Simulation summary

r2SCAN predicts that tetragonal BiRh2Mg [I4/mmm, no. 139] has a bare plasma frequency ωpl of 4.64 eV, a √⟨v_F²⟩ of 7.23 ×10⁵ m/s, a ρλ of 18.1 ×10⁻¹⁶ Ω m², a lowest Drude plasma frequency of 2.99 eV, a largest principal value of ωp of 6.83 eV and a resistivity × MFP along the best axis of 8.68 ×10⁻¹⁶ Ω m².
r2SCAN gives monoclinic Zn4Ag2Sc3 [C2/m, no. 12] a bare plasma frequency ωpl of 4.41 eV, a √⟨v_F²⟩ of 5.00 ×10⁵ m/s, a ρλ of 13.5 ×10⁻¹⁶ Ω m², a lowest Drude plasma frequency of 3.54 eV, a largest principal value of ωp of 5.45 eV and a resistivity × MFP along the best axis of 9.36 ×10⁻¹⁶ Ω m².
r2SCAN gives hexagonal AgSrP [P-6m2, no. 187] a bare plasma frequency ωpl of 1.09 eV, a √⟨v_F²⟩ of 3.24 ×10⁵ m/s, a ρλ of 151 ×10⁻¹⁶ Ω m², a lowest Drude plasma frequency of 0.84 eV, a largest principal value of ωp of 1.20 eV and a resistivity × MFP along the best axis of 141 ×10⁻¹⁶ Ω m².
r2SCAN gives hexagonal CuTi5 [P-62m, no. 189] a bare plasma frequency ωpl of 2.37 eV, a √⟨v_F²⟩ of 1.71 ×10⁵ m/s, a ρλ of 17.7 ×10⁻¹⁶ Ω m², a lowest Drude plasma frequency of 2.06 eV, a largest principal value of ωp of 2.89 eV and a resistivity × MFP along the best axis of 13.1 ×10⁻¹⁶ Ω m².
r2SCAN gives orthorhombic AlSc2Y [Immm, no. 71] a bare plasma frequency ωpl of 2.90 eV, a √⟨v_F²⟩ of 2.74 ×10⁵ m/s, a ρλ of 17.1 ×10⁻¹⁶ Ω m², a lowest Drude plasma frequency of 2.46 eV, a largest principal value of ωp of 3.25 eV and a resistivity × MFP along the best axis of 13.4 ×10⁻¹⁶ Ω m².
r2SCAN+rVV10 gives CsAg3Br6 [P1] a bare plasma frequency ωpl of 0.53 eV, a √⟨v_F²⟩ of 1.93 ×10⁵ m/s, a ρλ of 382 ×10⁻¹⁶ Ω m², a lowest Drude plasma frequency of 0.28 eV, a largest principal value of ωp of 0.76 eV and a resistivity × MFP along the best axis of 218 ×10⁻¹⁶ Ω m².
r2SCAN gives orthorhombic GaInIrCa [Cmc21, no. 36] a bare plasma frequency ωpl of 4.74 eV, a √⟨v_F²⟩ of 5.94 ×10⁵ m/s, a ρλ of 14.0 ×10⁻¹⁶ Ω m², a lowest Drude plasma frequency of 3.08 eV, a largest principal value of ωp of 5.45 eV and a resistivity × MFP along the best axis of 10.9 ×10⁻¹⁶ Ω m².
r2SCAN predicts that tetragonal CoMnTaTi [P4mm, no. 99] has a bare plasma frequency ωpl of 4.06 eV, a √⟨v_F²⟩ of 3.78 ×10⁵ m/s, a ρλ of 12.2 ×10⁻¹⁶ Ω m², a lowest Drude plasma frequency of 3.92 eV, a largest principal value of ωp of 4.33 eV and a resistivity × MFP along the best axis of 10.6 ×10⁻¹⁶ Ω m².
r2SCAN gives tetragonal AlAuCu2S4 [I-42m, no. 121] a bare plasma frequency ωpl of 2.81 eV, a √⟨v_F²⟩ of 2.64 ×10⁵ m/s, a ρλ of 19.0 ×10⁻¹⁶ Ω m², a lowest Drude plasma frequency of 2.71 eV, a largest principal value of ωp of 2.86 eV and a resistivity × MFP along the best axis of 17.9 ×10⁻¹⁶ Ω m².
r2SCAN predicts that Ag3Zn4 [P63/m] has a bare plasma frequency ωpl of 7.16 eV, a √⟨v_F²⟩ of 11.0 ×10⁵ m/s, a ρλ of 11.1 ×10⁻¹⁶ Ω m², a lowest Drude plasma frequency of 6.46 eV, a largest principal value of ωp of 8.38 eV and a resistivity × MFP along the best axis of 8.46 ×10⁻¹⁶ Ω m².
r2SCAN predicts that Nb2CoRh [P4/mmm] has a bare plasma frequency ωpl of 5.60 eV, a √⟨v_F²⟩ of 4.85 ×10⁵ m/s, a ρλ of 8.20 ×10⁻¹⁶ Ω m², a lowest Drude plasma frequency of 4.24 eV, a largest principal value of ωp of 6.17 eV and a resistivity × MFP along the best axis of 6.81 ×10⁻¹⁶ Ω m².
r2SCAN gives tetragonal LaCa2SiN [P4/mmm, no. 123] a bare plasma frequency ωpl of 0.77 eV, a √⟨v_F²⟩ of 4.80 ×10⁵ m/s, a ρλ of 424 ×10⁻¹⁶ Ω m², a lowest Drude plasma frequency of 0.40 eV, a largest principal value of ωp of 0.89 eV and a resistivity × MFP along the best axis of 323 ×10⁻¹⁶ Ω m².
r2SCAN gives orthorhombic In11Ni6Pr5 [Cmmm, no. 65] a bare plasma frequency ωpl of 2.07 eV, a √⟨v_F²⟩ of 3.15 ×10⁵ m/s, a ρλ of 39.6 ×10⁻¹⁶ Ω m², a lowest Drude plasma frequency of 1.30 eV, a largest principal value of ωp of 3.01 eV and a resistivity × MFP along the best axis of 20.9 ×10⁻¹⁶ Ω m².
r2SCAN gives tetragonal Ga4Ti2Sc [I4/mmm, no. 139] a bare plasma frequency ωpl of 2.88 eV, a √⟨v_F²⟩ of 3.27 ×10⁵ m/s, a ρλ of 20.6 ×10⁻¹⁶ Ω m², a lowest Drude plasma frequency of 2.83 eV, a largest principal value of ωp of 2.96 eV and a resistivity × MFP along the best axis of 20.6 ×10⁻¹⁶ Ω m².
r2SCAN gives tetragonal PdCoSr2N [P4/mmm, no. 123] a bare plasma frequency ωpl of 1.24 eV, a √⟨v_F²⟩ of 2.65 ×10⁵ m/s, a ρλ of 96.7 ×10⁻¹⁶ Ω m², a lowest Drude plasma frequency of 0.95 eV, a largest principal value of ωp of 1.68 eV and a resistivity × MFP along the best axis of 52.7 ×10⁻¹⁶ Ω m².
r2SCAN predicts that cubic Hf2AgS4 [Fd-3m, no. 227] has a bare plasma frequency ωpl of 2.97 eV, a √⟨v_F²⟩ of 3.87 ×10⁵ m/s and a ρλ of 23.5 ×10⁻¹⁶ Ω m².
r2SCAN gives monoclinic Ga5In2Zn4 [C2/m, no. 12] a bare plasma frequency ωpl of 5.92 eV, a √⟨v_F²⟩ of 8.58 ×10⁵ m/s, a ρλ of 13.1 ×10⁻¹⁶ Ω m², a lowest Drude plasma frequency of 5.54 eV, a largest principal value of ωp of 6.46 eV and a resistivity × MFP along the best axis of 11.8 ×10⁻¹⁶ Ω m².
r2SCAN predicts that tetragonal Pd2CaSb2 [P4/nmm, no. 129] has a bare plasma frequency ωpl of 4.18 eV, a √⟨v_F²⟩ of 6.28 ×10⁵ m/s, a ρλ of 18.6 ×10⁻¹⁶ Ω m², a lowest Drude plasma frequency of 3.73 eV, a largest principal value of ωp of 4.39 eV and a resistivity × MFP along the best axis of 16.7 ×10⁻¹⁶ Ω m².
r2SCAN gives orthorhombic ReEr2C2 [Pnma, no. 62] a bare plasma frequency ωpl of 2.66 eV, a √⟨v_F²⟩ of 3.36 ×10⁵ m/s, a ρλ of 26.0 ×10⁻¹⁶ Ω m², a lowest Drude plasma frequency of 2.33 eV, a largest principal value of ωp of 2.89 eV and a resistivity × MFP along the best axis of 21.1 ×10⁻¹⁶ Ω m².
r2SCAN predicts that YFe2Al [Pmma] has a bare plasma frequency ωpl of 3.35 eV, a √⟨v_F²⟩ of 3.94 ×10⁵ m/s, a ρλ of 19.9 ×10⁻¹⁶ Ω m², a lowest Drude plasma frequency of 2.87 eV, a largest principal value of ωp of 3.78 eV and a resistivity × MFP along the best axis of 16.8 ×10⁻¹⁶ Ω m².
r2SCAN+rVV10 predicts that monoclinic Bi2Ac4N2S [C2/m, no. 12] has a bare plasma frequency ωpl of 1.17 eV, a √⟨v_F²⟩ of 3.05 ×10⁵ m/s, a ρλ of 120 ×10⁻¹⁶ Ω m², a lowest Drude plasma frequency of 0.57 eV, a largest principal value of ωp of 1.40 eV and a resistivity × MFP along the best axis of 89.3 ×10⁻¹⁶ Ω m².
r2SCAN gives monoclinic Rh2Ta [C2/m, no. 12] a bare plasma frequency ωpl of 3.99 eV, a √⟨v_F²⟩ of 3.79 ×10⁵ m/s, a ρλ of 12.9 ×10⁻¹⁶ Ω m², a lowest Drude plasma frequency of 3.27 eV, a largest principal value of ωp of 4.54 eV and a resistivity × MFP along the best axis of 10.2 ×10⁻¹⁶ Ω m².
r2SCAN+rVV10 predicts that orthorhombic CoY6Te2 [Amm2, no. 38] has a bare plasma frequency ωpl of 1.46 eV, a √⟨v_F²⟩ of 1.66 ×10⁵ m/s, a ρλ of 41.3 ×10⁻¹⁶ Ω m², a lowest Drude plasma frequency of 0.90 eV, a largest principal value of ωp of 2.03 eV and a resistivity × MFP along the best axis of 22.5 ×10⁻¹⁶ Ω m².
r2SCAN predicts that orthorhombic MnY2B6 [Pbam, no. 55] has a bare plasma frequency ωpl of 1.55 eV, a √⟨v_F²⟩ of 2.24 ×10⁵ m/s, a ρλ of 50.5 ×10⁻¹⁶ Ω m², a lowest Drude plasma frequency of 1.19 eV, a largest principal value of ωp of 1.88 eV and a resistivity × MFP along the best axis of 35.1 ×10⁻¹⁶ Ω m².
r2SCAN+rVV10 gives HfNbTe4 [P-3m1] a bare plasma frequency ωpl of 2.76 eV, a √⟨v_F²⟩ of 4.63 ×10⁵ m/s, a ρλ of 31.4 ×10⁻¹⁶ Ω m², a lowest Drude plasma frequency of 0.71 eV, a largest principal value of ωp of 3.34 eV and a resistivity × MFP along the best axis of 21.4 ×10⁻¹⁶ Ω m².
r2SCAN gives orthorhombic Zn7Ni5La [Imm2, no. 44] a bare plasma frequency ωpl of 3.73 eV, a √⟨v_F²⟩ of 4.42 ×10⁵ m/s, a ρλ of 16.8 ×10⁻¹⁶ Ω m², a lowest Drude plasma frequency of 2.40 eV, a largest principal value of ωp of 4.89 eV and a resistivity × MFP along the best axis of 10.3 ×10⁻¹⁶ Ω m².
r2SCAN gives Sr3Ge2N2 [P21/m] a bare plasma frequency ωpl of 2.29 eV, a √⟨v_F²⟩ of 5.44 ×10⁵ m/s, a ρλ of 50.9 ×10⁻¹⁶ Ω m², a lowest Drude plasma frequency of 0.49 eV, a largest principal value of ωp of 3.89 eV and a resistivity × MFP along the best axis of 17.7 ×10⁻¹⁶ Ω m².
r2SCAN+U gives monoclinic VO2Te [C2/m, no. 12] a bare plasma frequency ωpl of 5.64 eV, a √⟨v_F²⟩ of 7.61 ×10⁵ m/s, a ρλ of 14.1 ×10⁻¹⁶ Ω m², a lowest Drude plasma frequency of 1.46 eV, a largest principal value of ωp of 7.12 eV and a resistivity × MFP along the best axis of 9.70 ×10⁻¹⁶ Ω m².
r2SCAN predicts that tetragonal SnNi2Pu2 [P4/mbm, no. 127] has a bare plasma frequency ωpl of 1.23 eV, a √⟨v_F²⟩ of 0.91 ×10⁵ m/s, a ρλ of 34.4 ×10⁻¹⁶ Ω m², a lowest Drude plasma frequency of 1.22 eV, a largest principal value of ωp of 1.23 eV and a resistivity × MFP along the best axis of 33.9 ×10⁻¹⁶ Ω m².
r2SCAN+U gives monoclinic RbNiC2O6 [C2/c, no. 15] a bare plasma frequency ωpl of 0.59 eV, a √⟨v_F²⟩ of 0.59 ×10⁵ m/s, a ρλ of 103 ×10⁻¹⁶ Ω m², a lowest Drude plasma frequency of 0.29 eV, a largest principal value of ωp of 0.71 eV and a resistivity × MFP along the best axis of 71.9 ×10⁻¹⁶ Ω m².
r2SCAN predicts that Ag5Ga3 [Pmm2] has a bare plasma frequency ωpl of 7.26 eV, a √⟨v_F²⟩ of 11.4 ×10⁵ m/s, a ρλ of 11.2 ×10⁻¹⁶ Ω m², a lowest Drude plasma frequency of 6.84 eV, a largest principal value of ωp of 7.73 eV and a resistivity × MFP along the best axis of 9.59 ×10⁻¹⁶ Ω m².
r2SCAN predicts that monoclinic AlV8Ge2 [C2/m, no. 12] has a bare plasma frequency ωpl of 1.75 eV, a √⟨v_F²⟩ of 1.71 ×10⁵ m/s, a ρλ of 29.8 ×10⁻¹⁶ Ω m², a lowest Drude plasma frequency of 1.47 eV, a largest principal value of ωp of 1.94 eV and a resistivity × MFP along the best axis of 26.3 ×10⁻¹⁶ Ω m².